Calculated properties

compound	space group	case	method	average nearest-neighbour interatomic distance [Å]	height difference Δz between the highest and lowest atoms [Å]	a [Å]	unit-cell parameter b [Å]
Mo₂ReS₄Se₂	Cm	two-dimensional (2D) nanosheet, 1 layer	r2SCAN+D3(BJ)	2.412	3.260	3.280	16.79